DFT results

Task: estimate the DFT (r2SCAN) result for Sc3HfAu4 in R-3m.
Answer: absorption cross section per unit volume of a small sphere in water from 400 to 700 nm 24 μm²/μm³ and absorption cross section per unit volume of a small sphere in water from 700 to 1350 nm 9.6 μm²/μm³

Task: estimate the r2SCAN+rVV10 result for SnSeS in P63mc.
Answer: mh* (ab plane) 1.2 m0 and mh* along c 3.0 m0

Q: What does DFT (r2SCAN) give for Cr2Si6Ti in C222, No. 21?
A: The magnitude of e²qQ/h at the Cr site is 6.63 MHz and the frequency of the uppermost Cr NQR line is 3.71 MHz.

Task: estimate the DFT (r2SCAN) result for Nb2O13Te4 in P-1, No. 2.
Answer: electron effective mass 3.00 m0

Task: estimate the DFT (r2SCAN) result for Al4PdSc5 in P4/mmm, No. 123.
Answer: width of the hyperbolic frequency range 0.00 eV and mean ε2 over 800–2500 nm (interband only, no Drude term) 28

Task: estimate the DFT (r2SCAN) result for Eu5Pt2 in C2/c, No. 15.
Answer: logarithmic volume derivative of the magnetic moment -0.02 and bulk modulus −V(∂P/∂V) 35.2 GPa

Task: estimate the DFT (r2SCAN) result for Ag6Ca3In5 in Immm, No. 71.
Answer: DOS(EF) 0.41 per eV per atom

Task: estimate the DFT (r2SCAN) result for Y2Cu2Al in P4/mbm.
Answer: avg. Bader vol. (Y) 16.1 Å³, avg. Bader vol. (Cu) 21.9 Å³ and avg. Bader vol. (Al) 24.7 Å³